Calculated properties

## amorphous InGaZnO₄ surface with 6.9 OH groups per nm², band of the antisymmetric Zn-O stretch of O bonded to Al and two Zn (mixed with the skeletal bend at Al bonded to two Cl and two O; one mode per cell) at the reacting site before the step O-H* + O-AlCl2* → (O)2AlCl* + HCl (earlier: AlCl3 monomer binds at O-H and loses Cl as HCl), 1.2 nm² cell
rev-vdW-DF2 results
remark: not checked against measurements; one small patch, and a learned potential made the glass; other bonds also changed, which the equation doesn't show
IR intensity per cell from the dynamic dipole normal to the surface: 2.5 km/mol

## C in Fd-3m, cleavage fracture on (310) planes, a cut that shares one atomic plane's atoms between the two sides
PBEsol on rescaled r2SCAN geometries results
remark: not checked against measurements; may be of another magnetic state
relaxed work of separation W_sep in the 1×1 surface cell (both surfaces combined): 11.82 J/m2

## Si-I, defect pair of a substitutional selenium atom and a substitutional selenium atom, charge +1, spin 1/2, about D3d symmetry, nucleus: Si with 4 Si at 2.35 to 2.36 Å, 4.45 Å from the atom with the most spin, mean of 6 alike
r2SCAN on HSE06 geometries results
remark: probably depends on the cell's size; sensitive to the k-mesh
∫(ρ↑ − ρ↓) dV over the atom's Voronoi cell: 0.002 electrons

## alpha-Al₂O₃, aluminum-site cobalt, charge +1, spin 1/2, about C3 symmetry, nucleus: Al with 6 O at 1.84 to 1.98 Å, 2.8 Å from the atom with the most spin, mean of 3 alike
HSE06 hybrid DFT results
remark: the isotropic part lacks core polarization
smallest-magnitude principal value of the ²⁷Al hyperfine tensor: 4.01 MHz
aluminum-27 A-tensor principal value ranked second by magnitude: 4.14 MHz
principal ²⁷Al hyperfine coupling of largest magnitude: 7.75 MHz

## monoclinic HfO2 in P21/c, Sc on Hf's site next to interstitial Li, charge +1, spin 1/2, about C1 symmetry, nucleus: Sc with 7 O at 2.04 to 2.27 Å and 1 Li at 2.43 Å, part of the defect, 2.19 Å from the atom with the most spin
PBEsol on HSE06 geometries results
remark: not checked against measurements
eQV_zz/h at the ⁴⁵Sc nucleus: 9.35 MHz

## gaseous AsH2(tBu), name: (tert-butyl)arsine
G0W0@ωB97X-D3(BJ)//ωB97X-D3(BJ) results
vertical ionization energy from occupied level 1 (counted from the HOMO, degenerate levels as one): 9.2 eV
vertical ionization energy from occupied level 2 (counted from the HOMO, degenerate levels as one): 10.8 eV
vertical ionization energy from occupied level 3 (counted from the HOMO, degenerate levels as one): 12.0 eV
vertical ionization energy from occupied level 4 (counted from the HOMO, degenerate levels as one): 12.5 eV
vertical ionization energy from occupied level 5 (counted from the HOMO, degenerate levels as one): 13.3 eV
vertical ionization energy from occupied level 6 (counted from the HOMO, degenerate levels as one): 14.0 eV

## CH₂C(CH₂)NCCH₂(a) → CH₂CNCCH₂(a) + CH₂(a), CoSi₂(110), Co/Si termination
harmonic transition-state theory on rev-vdW-DF2 results
remark: this method missed its lab check on barriers
log10 of the forward rate coefficient in s⁻¹ at 200 °C: -0.5
log10 of the forward rate coefficient in s⁻¹ at 300 °C: 2.0
log10 of the forward rate coefficient in s⁻¹ at 400 °C: 3.7
log10 of the reverse reaction rate per site in s⁻¹ at unit coverages and 300 °C: 0.4

## amorphous Al2SiO5, reaction Al-O + HBr → Al-Br + H-O of one molecule with one Al-O bond, at one 1.92 Å bond picked for a low transition state and for a low product, with the attacked Al bonded to 5 O, and the leaving O to 3 Al at angles of 124° and 127° to the bond, with the molecule beside it, before it reacts
r2SCAN+rVV10 results
remark: a learned potential made the glass
Bader charge on the attacked Al atom: 2.51 e
QTAIM charge of the leaving O atom: -1.67 e
partial charge (Bader) on the molecule's Br: -0.35 e
Bader charge of the transferred hydrogen: 0.31 e